[r2SCAN meta-GGA] PdAuZnAl (P4mm, tetragonal): minimum Pd–Al interatomic distance = 2.60 Å, minimum Pd–Zn interatomic distance = 2.68 Å, minimum Au–Al interatomic distance = 2.73 Å
[r2SCAN meta-GGA] ZrNiGa2 (I4mm, tetragonal): minimum Ni–Ga interatomic distance = 2.42 Å, minimum Zr–Ni interatomic distance = 2.68 Å